TiS2 (space group P42/nmc) by r²SCAN+D3(BJ) → arithmetic mean of the Voigt and Reuss shear moduli 12.86 GPa, modulus of elasticity (Hill average) 32.73 GPa, second-order elastic constant C11 72.30 GPa, second-order elastic constant C12 8.42 GPa, second-order elastic constant C13 11.67 GPa
AsFCl₂ (space group No. 8), pressure: 4 GPa by r²SCAN+D3(BJ) (remark: doubtful: it relaxed to a cell whose proportions differ from the given one's by over 8%) → direction-averaged hole mass m_h (harmonic mean) 1.175 m₀
PbCd₂SnS₄ (space group No. 47) by SevenNet-l3i5 (machine-learned potential) → bulk modulus B_0 59 GPa
Bi₂OTe₂ (space group No. 129), pressure: 2 GPa by HSE12s → calculated direct band gap 1.038 eV
Au₂Pb₅ (space group No. 166), pressure: 1 GPa by r²SCAN → volume per atom 29 Å³ per atom
Nb2FeIr2CoAl2 (space group P-4m2) by GGA-PBEsol → volume per atom 14 Å³ per atom
Zr₂Ni₄ZnAl (space group No. 164) by GGA-PBEsol → formation energy from the elements -0.5 eV atom⁻¹
Fe2Co3PdNi2 (space group Cmmm) by GGA-PBEsol → formation energy from the elements 0.0 eV atom⁻¹
CsAuO (space group No. 63) by r²SCANh → calculated direct band gap 2.657 eV
C₁₄H₈Fe₂N₆O₄S₄ (space group No. 2) by rVV10 (remark: doubtful) → direction-averaged hole mass m_h (harmonic mean) 3.405 m₀
CsScMnBr₆ (space group No. 149) by GGA-PBEsol → max. atomic spin moment m_s 4.377 Bohr magnetons
CoPt3 (space group Pm-3m), -1.5% uniaxial strain along [110] by PBEsol+SOC → density of states N(E) averaged over approximately E_F ± 0.2 eV 1.442 states/eV per atom, max. atomic spin moment m_s 1.905 Bohr magnetons, maximum magnitude of the site-projected orbital moment 0.066 Bohr magnetons [measured: unstrained CoPt3 (Cu3Au type, Pm-3m): ordered moment 1.64 μB (for Co, atomically ordered)]
potassium lutetium sulfide (KLuS₂) (space group No. 166) by HSE06 → effective mass of electrons 0.51 m₀
Cd₂Be₆S₅Te₃ (space group No. 156) by GGA-PBEsol → volume per atom 20 Å³ per atom
Ge₃C₂ (space group No. 119), pressure: 4 GPa by r²SCAN+rVV10 → mass density 5.873 g/cm^3, nearest-neighbor distance averaged over all atoms 2.001 Å, min. C–1NN distance 1.622 Å, maximum distance from C to its first-shell neighbors 1.888 Å, relative volume variation -9.589 %
TiWAl₆ (space group No. 12) by MACE-MPA-0 (machine-learned potential) → volume per atom 15 Å³ per atom